First-principles data

| crystal | symmetry | case | theory | result |
|---|---|---|---|---|
| chromium tetraboride | Immm | P replacing B (P_{B}), sublattice concentration 1/24 | r2SCAN | lattice parameter a 2.910 Å; lattice constant b 4.753 Å; cell length c 5.482 Å; mean dopant–neighbour distance over the 4 closest atoms 1.969 Å; relative variation of the volume per atom 3.004 % |
| RuAl2 | Fddd | Cl substituting for Ru, 1 in 8 | r2SCAN | lattice parameter a 4.735 Å; lattice constant b 8.058 Å; cell length c 9.004 Å; mean dopant–neighbour distance over the 10 closest atoms 2.771 Å; relative variation of the volume per atom 4.134 % |
| MnFe8 | I4/mmm | - | PBEsol | lattice parameter a 8.366 Å; cell length c 2.776 Å; ρ_calc 8.574 g/cm³; average nearest-neighbor distance ⟨d_NN⟩ 2.407 Å; separation of the closest pair of atoms 2.404 Å |
| Cs3PtO4 | I4/mmm | Se replacing O (Se_{O}), sublattice concentration 1/16 | r2SCAN | lattice parameter a 6.990 Å; cell length c 7.979 Å; average distance from the impurity site to its closest neighbour 2.500 Å; relative variation of the volume per atom 7.479 % |
| K2NiF4-type dibarium stannate | - | Li replacing Sn (Li_{Sn}), sublattice concentration 1/5 | r2SCAN | lattice parameter a 4.152 Å; cell length c 13.35 Å; mean dopant–neighbour distance over the 6 closest atoms 2.165 Å; relative variation of the volume per atom -0.019 % |
| chromium sesquiselenide | P-31c | Ti replacing Cr (Ti_{Cr}) (site 2 of 3), sublattice concentration 1/16 | r2SCAN | lattice parameter a 6.343 Å; cell length c 11.81 Å; mean dopant–neighbour distance over the 6 closest atoms 2.574 Å; relative variation of the volume per atom 0.436 % |
| Sn3Ge4 | C2/m | - | r2SCAN | lattice parameter a 14.21 Å; lattice constant b 4.289 Å; cell length c 12.88 Å; ρ_calc 5.496 g/cm³; average nearest-neighbor distance ⟨d_NN⟩ 2.577 Å; β (conventional cell) 95.86 ° |
| cadmium silicon diphosphide | I-42d | Ga replacing Si (Ga_{Si}), sublattice concentration 1/8 | r2SCAN | lattice parameter a 5.707 Å; cell length c 10.52 Å; mean dopant–neighbour distance over the 4 closest atoms 2.344 Å; relative variation of the volume per atom 0.844 % |